Simulation summary

Calculations on Zn2PtCaGe (space group I4mm) with DFT (r2SCAN) yield a width of the hyperbolic range of photon energy of 0.00 eV, a chroma C* of 5, a lightness L* of 79, a redness a* of 1, a yellowness b* of -5 and a least plasma energy over polarisations of 4.96 eV.

With r2SCAN+rVV10, we obtain for Zr2CHF (space group P3m1) a width of the hyperbolic range of photon energy of 0.81 eV, a chroma C* of 26, a lightness L* of 80, a redness a* of -4, a yellowness b* of 25 and a least plasma energy over polarisations of 0.45 eV.

With DFT (r2SCAN), we obtain for SrLuPt2P2 (space group P-3m1) a width of the hyperbolic range of photon energy of 0.50 eV, a chroma C* of 12, a lightness L* of 72, a redness a* of 2, a yellowness b* of 12 and a least plasma energy over polarisations of 0.51 eV.

Calculations on GaCuMg (space group Imma) with DFT (r2SCAN) yield a width of the hyperbolic range of photon energy of 0.00 eV, a chroma C* of 2, a lightness L* of 88, a redness a* of 0.00, a yellowness b* of 2 and a least plasma energy over polarisations of 5.71 eV.

With DFT (r2SCAN), we obtain for Ni4SrBaP4 (space group P4/mmm) a width of the hyperbolic range of photon energy of 0.00 eV, a chroma C* of 10, a lightness L* of 66, a redness a* of 7, a yellowness b* of 7 and a least plasma energy over polarisations of 2.94 eV.

With DFT (r2SCAN), we obtain for InSr (space group Pm-3m) a width of the hyperbolic range of photon energy of 0.00 eV, a chroma C* of 10, a lightness L* of 79, a redness a* of 8, a yellowness b* of -6 and a least plasma energy over polarisations of 5.68 eV.

With DFT (r2SCAN), we obtain for MoHf2B6 (space group R-3m) a width of the hyperbolic range of photon energy of 0.00 eV, a chroma C* of 9, a lightness L* of 76, a redness a* of -1, a yellowness b* of 9 and a least plasma energy over polarisations of 6.11 eV.

Calculations on Zn2Li (space group Fd-3m) with DFT (r2SCAN) yield a width of the hyperbolic range of photon energy of 0.00 eV, a chroma C* of 3, a lightness L* of 87, a redness a* of -1, a yellowness b* of -3 and a least plasma energy over polarisations of 6.14 eV.

Calculations on trigonal BaSi2 with r2SCAN+rVV10 yield a width of the hyperbolic range of photon energy of 0.00 eV, a chroma C* of 1, a lightness L* of 70, a redness a* of 1, a yellowness b* of 0.00 and a least plasma energy over polarisations of 3.04 eV.

With DFT (r2SCAN), we obtain for Mg6Ta2SiC (space group P3m1) a width of the hyperbolic range of photon energy of 0.00 eV, a chroma C* of 4, a lightness L* of 90, a redness a* of 1, a yellowness b* of 4 and a least plasma energy over polarisations of 2.24 eV.

Calculations on ScCoP (space group Pnma) with DFT (r2SCAN) yield a width of the hyperbolic range of photon energy of 0.00 eV, a chroma C* of 4, a lightness L* of 76, a redness a* of -1, a yellowness b* of 4 and a least plasma energy over polarisations of 1.57 eV.

Calculations on Nb5Ba2O9 (space group P4/mmm) with DFT (r2SCAN) yield a width of the hyperbolic range of photon energy of 0.45 eV, a chroma C* of 14, a lightness L* of 64, a redness a* of -1, a yellowness b* of 14 and a least plasma energy over polarisations of 1.25 eV.

Calculations on MgMoPt (space group F-43m) with DFT (r2SCAN) yield a width of the hyperbolic range of photon energy of 0.00 eV, a chroma C* of 12, a lightness L* of 87, a redness a* of -7, a yellowness b* of 10 and a least plasma energy over polarisations of 3.56 eV.

With r2SCAN+rVV10, we obtain for SnTh2Te (space group Fm-3m) a width of the hyperbolic range of photon energy of 0.00 eV, a chroma C* of 5, a lightness L* of 80, a redness a* of -5, a yellowness b* of 1 and a least plasma energy over polarisations of 3.49 eV.

Calculations on CsRaSn4 (space group F-43m) with DFT (r2SCAN) yield a width of the hyperbolic range of photon energy of 0.00 eV, a chroma C* of 15, a lightness L* of 84, a redness a* of 2, a yellowness b* of 15 and a least plasma energy over polarisations of 5.55 eV.

With r2SCAN+rVV10, we obtain for Ca2GaN (space group Cmcm) a width of the hyperbolic range of photon energy of 1.11 eV, a chroma C* of 8, a lightness L* of 68, a redness a* of 8, a yellowness b* of 1 and a least plasma energy over polarisations of 1.09 eV.